Computed values

At the HSE level, Ag3PdAu2Sn8 (Pm) (remark: doubtful: it includes the strain energy of another functional's geometry) shows an energy of mixing from Pd2AuSn4 and Ag2AuSn4 in the R-3m structure of 8.783 meV/atom.